Calculated properties

Crystal & Symmetry & Method & Result \\
\hline
BaCdCl4 & P4/nbm & r²SCAN+rVV10 & volume 29 Å³/atom \\
Y₃ZrO₆ & R3̄ & r²SCAN+rVV10 & formation energy -3.7 eV/atom \\